First-principles data

RuWN$_{2}$(11$\bar{2}$0) slab [P3m1], 4.2 Å film / DFT (LDA) / average distance from each atom to its closest neighbor: 1.934 Å / film thickness (nucleus to nucleus): 2.941 Å / closest atom–atom distance: 1.904 Å
Ga2SeS [P3m1], sheet, 1 layer / PBE+D3(BJ) / average distance from each atom to its closest neighbor: 2.410 Å / height difference Δz between the highest and lowest atoms: 4.726 Å / lattice parameter along the a axis: 3.679 Å
BaSnPCl [R3m], nanosheet, 4 layers / rev-vdW-DF2 / average distance from each atom to its closest neighbor: 2.920 Å / height difference Δz between the highest and lowest atoms: 28.82 Å / avg. interlayer spacing: 7.915 Å
PbS (lead sulphide), (001)-oriented film, about 12 Å thick, with Hg for the outermost Pb / rVV10 / average distance from each atom to its closest neighbor: 2.852 Å / height difference Δz between the highest and lowest atoms: 8.990 Å / d$_{NN}$ between a substituted site and the rest of the film: 2.833 Å
Al$_{2}$GeSiO$_{7}$(010) slab [Cm], 7.9 Å film / DFT-PBEsol / average distance from each atom to its closest neighbor: 1.722 Å / film thickness (nucleus to nucleus): 6.900 Å / closest atom–atom distance: 1.599 Å
Cr$_{3}$S$_{4}$(001) slab [C2/m], 10.4 Å film / DFT-PBEsol (remark: not the ground state) / average distance from each atom to its closest neighbor: 2.274 Å / film thickness (nucleus to nucleus): 9.716 Å / closest atom–atom distance: 2.188 Å
ordered Sn$_{0.5}$Ge$_{0.5}$O$_{2}$(010) slab [Cmmm], 13.1 Å film / DFT-PBEsol / average distance from each atom to its closest neighbor: 1.933 Å / film thickness (nucleus to nucleus): 12.47 Å / closest atom–atom distance: 1.849 Å
NiSnSb$_{2}$(11$\bar{2}$0) slab [R3m], 6.3 Å film / DFT-PBEsol / average distance from each atom to its closest neighbor: 2.586 Å / film thickness (nucleus to nucleus): 4.818 Å / closest atom–atom distance: 2.440 Å
rock-salt NbC [Fm-3m], (001) surface, 11.1 Å film / DFT-PBEsol / average distance from each atom to its closest neighbor: 2.170 Å / film thickness (nucleus to nucleus): 9.010 Å / closest atom–atom distance: 2.089 Å
TeO2 [P43212], (001) surface, 9.3 Å film / DFT-PBEsol / average distance from each atom to its closest neighbor: 1.894 Å / film thickness (nucleus to nucleus): 7.391 Å / closest atom–atom distance: 1.856 Å
MgPbSSe(11$\bar{2}$0) slab [R3m], 8.1 Å film / DFT-PBE / average distance from each atom to its closest neighbor: 2.556 Å / film thickness (nucleus to nucleus): 6.934 Å / closest atom–atom distance: 2.429 Å
CdZnSeTe(11$\bar{2}$0) slab [R3m], 6.3 Å film / DFT (LDA) / average distance from each atom to its closest neighbor: 2.490 Å / film thickness (nucleus to nucleus): 4.927 Å / closest atom–atom distance: 2.385 Å
ordered Mg$_{0.5}$Zn$_{0.5}$O(11$\bar{2}$0) slab [P3m1], 9.9 Å film / DFT-PBE / average distance from each atom to its closest neighbor: 1.948 Å / film thickness (nucleus to nucleus): 8.319 Å / closest atom–atom distance: 1.885 Å
reidite (zirconium orthosilicate), (001) surface, 5.3 Å film / DFT-PBE / average distance from each atom to its closest neighbor: 1.742 Å / film thickness (nucleus to nucleus): 4.328 Å / closest atom–atom distance: 1.670 Å
CaMnO$_{3}$ (calcium manganate) [Pnma], (100) surface, 8.0 Å film / DFT-PBE (remark: not the ground state) / average distance from each atom to its closest neighbor: 1.934 Å / film thickness (nucleus to nucleus): 7.298 Å / closest atom–atom distance: 1.724 Å
InGa$_{2}$AsSb$_{2}$(11$\bar{2}$0) slab [P3m1], 4.3 Å film / DFT-PBEsol / average distance from each atom to its closest neighbor: 2.547 Å / film thickness (nucleus to nucleus): 2.784 Å / closest atom–atom distance: 2.443 Å
PtCoO$_{2}$(11$\bar{2}$0) slab [R$\bar{3}$m], 7.0 Å film / DFT-PBEsol / average distance from each atom to its closest neighbor: 1.885 Å / film thickness (nucleus to nucleus): 5.589 Å / closest atom–atom distance: 1.838 Å
TaNb$_{2}$C$_{3}$(10$\bar{1}$0) slab [P$\bar{3}$m1], 11.0 Å film / DFT-PBE / average distance from each atom to its closest neighbor: 2.127 Å / film thickness (nucleus to nucleus): 9.747 Å / closest atom–atom distance: 2.037 Å
LaO (lanthanum monoxide) [Fm$\bar{3}$m], (110) surface, 5.4 Å film / DFT-PBEsol / average distance from each atom to its closest neighbor: 2.464 Å / film thickness (nucleus to nucleus): 3.476 Å / closest atom–atom distance: 2.426 Å
In$_{2}$SiS(11$\bar{2}$0) slab [R3m], 8.5 Å film / DFT (LDA) / average distance from each atom to its closest neighbor: 2.532 Å / film thickness (nucleus to nucleus): 7.615 Å / closest atom–atom distance: 2.476 Å
Ge$_{2}$SbAlSe$_{5}$ [P3m1], nanosheet, 2 layers / rev-vdW-DF2 / average distance from each atom to its closest neighbor: 2.729 Å / height difference Δz between the highest and lowest atoms: 28.99 Å / avg. interlayer spacing: 15.95 Å
Ga$_{3}$ScAl$_{2}$N$_{6}$(10$\bar{1}$0) slab [P31m], 14.5 Å film / DFT-PBEsol / average distance from each atom to its closest neighbor: 1.895 Å / film thickness (nucleus to nucleus): 13.12 Å / closest atom–atom distance: 1.791 Å
Al$_{4}$P$_{2}$AsSb(010) slab [Cm], 10.1 Å film / DFT-PBE / average distance from each atom to its closest neighbor: 2.412 Å / film thickness (nucleus to nucleus): 9.187 Å / closest atom–atom distance: 2.329 Å
LiMgPdSn-type VFeCoSi(110) slab, 8.0 Å film / DFT-PBE (remark: doubtful) / average distance from each atom to its closest neighbor: 2.361 Å / film thickness (nucleus to nucleus): 6.052 Å / closest atom–atom distance: 2.268 Å
Zr$_{2}$N$_{2}$O, (001)-oriented film, about 8 Å thick (on the ordered crystal's own axes), with Se for the outermost O / DFT-PBEsol / average distance from each atom to its closest neighbor: 2.129 Å / height difference Δz between the highest and lowest atoms: 9.509 Å / d$_{NN}$ between a substituted site and the rest of the film: 2.543 Å
3R-copper indium oxide(10$\bar{1}$0) slab, 4.8 Å film / DFT-PBE / average distance from each atom to its closest neighbor: 1.895 Å / film thickness (nucleus to nucleus): 4.296 Å / closest atom–atom distance: 1.737 Å
TiMo$_{2}$RuN$_{2}$(100) slab [Imm2], 6.3 Å film / DFT-PBEsol / average distance from each atom to its closest neighbor: 2.047 Å / film thickness (nucleus to nucleus): 4.562 Å / closest atom–atom distance: 1.998 Å
bcc tungsten(110) slab, 4.5 Å film / DFT-PBEsol / average distance from each atom to its closest neighbor: 2.589 Å / film thickness (nucleus to nucleus): 2.053 Å / closest atom–atom distance: 2.589 Å
PbZnSeTe [R3m], nanosheet, 2 layers / PBE+D3(BJ) / average distance from each atom to its closest neighbor: 2.693 Å / height difference Δz between the highest and lowest atoms: 12.99 Å / avg. interlayer spacing: 7.998 Å
LuNi$_{2}$B$_{2}$C (lutetium nickel borocarbide) [I4/mmm], (100) surface, 6.9 Å film / DFT-PBE / average distance from each atom to its closest neighbor: 1.825 Å / film thickness (nucleus to nucleus): 5.401 Å / closest atom–atom distance: 1.456 Å
IrCoGeSi(100) slab [P2$_{1}$], 4.7 Å film / DFT-PBE / average distance from each atom to its closest neighbor: 2.390 Å / film thickness (nucleus to nucleus): 3.138 Å / closest atom–atom distance: 2.368 Å
HgSb$_{4}$(001) slab [P2$_{1}$/c], 9.5 Å film / DFT-PBE / average distance from each atom to its closest neighbor: 2.888 Å / film thickness (nucleus to nucleus): 7.072 Å / closest atom–atom distance: 2.825 Å